First-principles data

r2SCAN+SOC predicts that Au2Cu2In3Sn [Pmm2, No. 25] has a density of states within about 0.4 eV of the Fermi level of 0.320 states/eV per atom.

LDA gives Ag2CuSn [Pm, No. 6] a density of states within about 0.4 eV of the Fermi level of 0.264 states/eV per atom.

PW91 predicts that TaWSiGe [Pmm2] (2 + 2 superlattice) has a density of states within about 0.4 eV of the Fermi level of 0.470 states/eV per atom.

LDA predicts that L21 VCo2Sn (remark: doubtful) has a density of states within about 0.4 eV of the Fermi level of 1.132 states/eV per atom and a spin polarisation near the Fermi level of 23.74 %.